Calculated properties

- amorphous In-Ga-Zn oxide (In:Ga:Zn = 2:2:1), O atom (bonded to 1 In, 1 Ga and 1 Zn; 3.07 Å from the defect) at interstitial H (charge -1; as a hydroxyl; nearest metals Ga at 2.7 Å, Zn at 2.7 Å, In at 2.9 Å, In at 2.9 Å and In at 3.1 Å): r2SCAN meta-GGA (remark: not checked against measurements; a learned potential made the glass; metals trap two of the electrons, and in HSE06 such forms are almost never as stable as charge +1; without the cell's charged background, about 0.2 eV higher per unit of positive charge; with the core hole its sign may differ) initial-state O 1s binding-energy shift (relative to its element's mean in the defect-free film) -0.10 eV, initial-state O 1s binding-energy shift (relative to the same atom without the defect) -0.15 eV
- wurtzite GaN alloyed with Dy at 16.7% of the cation sites, σ = 0, single SQS configuration, Ga40Dy8N48: HSE06 hybrid DFT (remark: the same calculation in r2SCAN+rVV10 missed its lab check) optical permittivity perpendicular to c 5.42, optical permittivity along c 5.52
- an adatom of Ag on free-standing monolayer 2H-WSe2: rev-vdW-DF2 most stable charge with Fermi level in mid gap 0.00 e
- amorphous SiCN:H with a hydrogen content of 39 at.% (simulation cell Si36N22C28H54), reaction Si-C + H2O → Si-OH + H-C of one molecule with one Si-C bond, attack at the Si of one SiN2C2 unit, 1.92 Å bond picked for low saddle-point energy, leaving C attached to 1 H and 3 Si at 93°, 102° and 146° to this bond: rev-vdW-DF2 on r2SCAN+rVV10 geometries (remark: not checked against measurements; the glass is a bond-switching model) energy of the molecule beside the bond before it reacts (relative to the free gas and the empty glass) -0.40 eV
- the gas-phase protolysis MoCl5 + HN(CH3)2 → Mo(N(CH3)2)Cl4 + HCl: transition-state theory with Eckart tunneling on r2SCAN-D4//ωB97X-D3(BJ) (remark: the same calculation in ωB97M-V missed its lab check on rates) log10 of the rate constant in cm³ molecule⁻¹ s⁻¹ (100 °C, high-pressure limit) -16.3, log10 of the rate constant in cm³ molecule⁻¹ s⁻¹ (200 °C, high-pressure limit) -16.1, log10 of the rate constant in cm³ molecule⁻¹ s⁻¹ (300 °C, high-pressure limit) -15.8, log10 of the rate constant in cm³ molecule⁻¹ s⁻¹ (400 °C, high-pressure limit) -15.6
- gas-phase reaction [Zn(OEt)2]2 → 2 Zn(OEt)2: a collision-limit estimate on CCSD(T)//PBE0-D3(BJ) (remark: not checked against measurements) log10 of an upper bound on the high-pressure rate constant in s⁻¹ (200 °C) -1.5, log10 of an upper bound on the high-pressure rate constant in s⁻¹ (300 °C) 2.2, log10 of an upper bound on the high-pressure rate constant in s⁻¹ (400 °C) 4.8
- HfF4 (100), reaction HfH* + 3 F* → Hf vacancy + HfHF3(g) at a top Hf atom (originally bonded to 6 F), 1.52 nm² surface cell: ωB97M-V//r2SCAN+rVV10 (remark: not checked against measurements) desorption energy of the etch product 3.41 eV
- hexagonal ZrCo3B2 (P6/mmm, #191): r2SCAN meta-GGA (remark: not checked against measurements; the lattice has imaginary phonons at 295 K in one or more functionals) share of the projected density of states at the Fermi level (B p orbitals) 10 %
- saddle-point configuration for an inward N hop at the Si-terminated NiSi2(111) surface, between the most favorable on-surface site and the most favorable site in the first 2.58 Å below the surface, 2.0 N atoms/nm²: rev-vdW-DF2 height of N above the clean surface's top atoms -1.06 Å, distance from N to the nearest Si 1.72 Å, distance from N to the nearest Ni 1.91 Å, Bader charge of N -1.92 e
- cubic Sc2O3 (Ia-3): r2SCAN+rVV10//rev-vdW-DF2 (remark: on a k-mesh that can miss the band edges) calculated band gap 4.41 eV [observed: band gap 5.7 eV]
- the reaction SiI3CH3* → SiI2CH3* + I* on Si-terminated ZrSi2(021) (axes c < a < b): rev-vdW-DF2 (remark: not checked against measurements) reaction energy (each species adsorbed separately) -1.77 eV
- bare Si(100) p(2×2) surface with tilted dimers, C atom (bonded to 3 H and Al) of intact adsorbed AlHMe2, 0.85 nm⁻² coverage: PBEsol ΔSCF on r2SCAN+rVV10 geometries (remark: its lab check passed, but had no case like this; at best metastable, as a reacted form is lower) core-level C 1s binding energy (from the vacuum level of the adsorbate-free surface, calibrated to one measured line) 289.08 eV
- second transition state in the aqueous oxidation of the Si-C bond of Si(OSiH3)3-CH3 (a cluster model of a low-k organosilicate) by HO2⁻, 3 further explicit waters, etchant at 1 mol/L, multistep oxidation; at this point: C-O forms, Si-C breaks and O-O breaks: B3LYP-D4/C-PCM Si-C distance (bond to the leaving group) 2.092 Å, magnitude of the imaginary frequency 554 cm-1
- orthorhombic nickel monosilicide (Pnma, #62), yttrium diffusion via vacancies, Ni sublattice, paired with V_Ni, lattice parameters b < a < c, rich limits at the elemental references or the onset of spontaneous vacancy formation, other compounds not considered: optB86b-vdW on r2SCAN geometries (remark: the same calculation in r2SCAN missed its lab check; diffusion in real samples may be far faster) activation energy of diffusion with equilibrium vacancies (Ni-rich) 2.51 eV, activation energy of diffusion with equilibrium vacancies (Si-rich) 1.53 eV
- 180-degree domain wall lying in (100) in ferroelectric Pca21 HfO2, tetragonal mode not reversed, polar layers shifted ½ cell, strain ⊥ P: 0% along a, -1.5% along b: r2SCAN+rVV10 (remark: not checked against measurements) calculated band gap (of a single domain, on the supercell's k-mesh) 4.99 eV, calculated band gap (with the walls, on the supercell's k-mesh) 4.97 eV, valence band edge relative to a single domain's 0.03 eV, conduction band edge relative to a single domain's 0.00 eV
- the reaction RhCl3* + B* → RhCl2* + BCl* on Rh(111): r2SCAN+rVV10//rev-vdW-DF2 (remark: this method puts whole depositions too far uphill; the slab's lower magnetic state isn't used) reaction energy (each species adsorbed separately) -0.45 eV
- hexagonal HfRuSi (P-62m, #189), DFT-r2SCAN optimised crystal structure: r2SCAN + SOC product ρλ of resistivity and mean free path (constant mean free path, along a) 45.7 ×10⁻¹⁶ Ω m², product ρλ of resistivity and mean free path (constant mean free path, along c) 6.65 ×10⁻¹⁶ Ω m², product ρλ of resistivity and mean free path (constant mean free path, from the conductivity's mean over directions) 15.5 ×10⁻¹⁶ Ω m²
- zinc-blende gallium phosphide, Va_{P}–Va_{Ga} complex, most stable configuration of each charge state: r2SCAN meta-GGA (remark: not checked against measurements) relaxation volume (charge 0) 0.8 Å³, slope of the formation energy with tensile biaxial strain in the (001) plane (charge 0) -5 meV/%, slope of the formation energy with tensile strain under uniaxial stress along [110] (charge 0, minimum over orientations) -20 meV/%, slope of the formation energy with tensile strain under uniaxial stress along [110] (charge 0, maximum over orientations) 15 meV/%
- amorphous In-Ga-Zn-O (In:Ga:Zn = 10:1:1), random O atom, pristine structure: LAK with a full core hole on r2SCAN geometries (remark: such values missed their lab check; a learned potential made the glass) onset of the O K-edge absorption (where the cross-section reaches 0.25 Mb, with 1 eV broadening, calibrated to ZnO's measured peak, mean over the 5 sites where it's bonded to 3 In and 1 Ga) 531.97 eV, onset of the O K-edge absorption (where the cross-section reaches 0.25 Mb, with 1 eV broadening, calibrated to ZnO's measured peak, mean over the 4 sites where it's bonded to 3 In and 1 Zn) 531.56 eV, onset of the O K-edge absorption (where the cross-section reaches 0.25 Mb, with 1 eV broadening, calibrated to ZnO's measured peak, mean over the 8 sites where it's bonded to 4 In) 531.40 eV, centroid of the O K-edge absorption (over 528 to 548 eV, with 1 eV broadening, calibrated to ZnO's measured peak, mean over 32 sites) 538.29 eV, centroid of the O K-edge absorption (over 528 to 548 eV, with 1 eV broadening, calibrated to ZnO's measured peak, lowest of 32 sites) 537.77 eV, centroid of the O K-edge absorption (over 528 to 548 eV, with 1 eV broadening, calibrated to ZnO's measured peak, highest of 32 sites) 538.86 eV
- cubic trinickel aluminide (Pm-3m, #221), C at a vacancy trap on the Ni sublattice, C coordinated by 5 Ni, vacancy formation energy included, referenced to diamond and elemental Ni: r2SCAN meta-GGA (remark: not checked against measurements; run without spin, though r2SCAN would give the crystal moments) solution energy (without zero-point energy) 1.14 eV
- a-SiC:H with 42 at.% H (modeled as Si40C44H60), reaction Si-H + H2O → Si-OH + H2 of one molecule with one Si-H bond, attack at a single representative 1.48 Å bond, on a four-coordinate Si with H at 1.48 Å and C at 1.92, 1.93 and 2.03 Å, departing H bound to 1 Si: rev-vdW-DF2 on r2SCAN+rVV10 geometries (remark: not checked against measurements; the glass is a bond-switching model) energy of the molecule beside the bond before it reacts (relative to the free gas and the empty glass) -0.08 eV
- Mo impurity at the (21-31) twin boundary of hcp Ru, one Ru atom replaced by solute per 0.93 nm² of GB, 2.2 Å from the boundary plane: r2SCAN meta-GGA (remark: this method missed its lab check) segregation energy from a substitutional site in bulk Ru (negative if bound) -0.20 eV
- Ta- and N-doped o-HfO2 (Pca2₁), Ta on 6.25% of cation sites and N on 3.12% of anion sites, 0 GPa, one Hf30Ta2O62N2 quasirandom supercell, spatially uniform +P to −P switching, tetragonal pathway: r2SCAN+rVV10 (remark: not checked against measurements; the tetragonal structure is distorted) switching barrier 82.6 meV per formula unit, energy of the reversed state relative to the start, with the dopants left in place -0.7 meV per formula unit, spontaneous polarization (half the charge switched along c) 53.8 μC/cm²
- loss of one H atom from adsorbed SiHF3 to the surface, forming SiF3* and H*, on Si-terminated Mo5Si3(110): rev-vdW-DF2 (remark: not checked against measurements) reaction energy (each species adsorbed separately) -1.08 eV
- atomic Si on the Al-terminated θ-CuAl2(001) surface, most favorable site, 1.4 Si atoms nm⁻²: RPBE on rescaled rev-vdW-DF2 geometries (remark: the same calculation in rev-vdW-DF2 missed its lab check on pure metals) adsorption energy (Si taken from solid Si, negative if exothermic) -0.03 eV
- SiH2Cl2 + SiHCl3 → SiH2ClSiCl3 + HCl (silylation, gas phase): PBE0-D3(BJ)//ωB97X-D3(BJ) (remark: not checked against measurements) reaction enthalpy at 298 K 86.1 kJ/mol
- TaNCl* dissociation into TaCl* and N* on the N-terminated ε-TaN(10-11) surface: r2SCAN+rVV10//rev-vdW-DF2 (remark: the same calculation in rev-vdW-DF2 missed its lab check; the saddle has no imaginary mode on a rigid slab) activation barrier from the adsorbed reactant 1.51 eV
- an O vacancy near the interface of Hf0.5Zr0.5O2/SiO2 on Si(001), 0.8 Å into the amorphous SiO2 from interface 3, the second interface of SiO2 with Hf0.5Zr0.5O2, at a site bonded to 1 Hf + 1 Si + 1 Zr: r2SCAN meta-GGA (remark: one site in one model; the defect moves or rebonds away from this site; not converged with the cell's size; the same calculation in HSE06 missed its lab check) effective correlation energy U (charge +1) -1.19 eV
- reaction Ta(N(CH3)2)5* + H* → Ta(N(CH3)2)4* + HN(CH3)2* on Si-terminated TaSi2(10-12): r2SCAN+rVV10//rev-vdW-DF2 (remark: the same calculation in rev-vdW-DF2 missed its lab check; the saddle is only one stage's, and another may be higher; DFT didn't follow the whole path) activation barrier from the separately adsorbed reactants 0.50 eV
- t-phase Hf0.5Zr0.5O2 (P42/nmc) with 18.8% Tm (cation-site basis) and 4.69% compensating O vacancies (O-site basis), σ = 0, single SQS configuration, Hf13Zr13Tm6O61: r2SCAN+rVV10 (remark: not checked against measurements; nearer to cubic than to tetragonal) shortest edge of the pseudocubic cell 5.115 Å, middle edge of the pseudocubic cell 5.119 Å, longest edge of the pseudocubic cell 5.120 Å
- hexagonal LaPd2Al3 (P6/mmm, #191), DFT-r2SCAN optimised crystal structure: HSE06 hybrid DFT ballistic conductance per area (across the (0001) plane) 0.460 ×10¹⁵ S/m², ballistic conductance per area (across the (10-10) plane) 0.640 ×10¹⁵ S/m², ballistic conductance per area (across the (11-20) plane) 0.654 ×10¹⁵ S/m², ballistic conductance per area (across the (10-11) plane) 0.613 ×10¹⁵ S/m²
- the aqueous cleavage of the Si-Si bond of SiH(GeH3)(SiH3)-SiH3 (a cluster model of SiGe) by HF2⁻, 3 further explicit waters, etchant at 1 mol/L, associative path: PBE0-D3(BJ)/SMD//B3LYP-D4 (remark: this method missed its lab check) Gibbs energy barrier at 25 °C (largest rise from the reactants or any minimum reached first) 130.4 kJ/mol, log10 of the Eyring rate per bond in s⁻¹ (25 °C, 1 mol/L of etchant) -10.1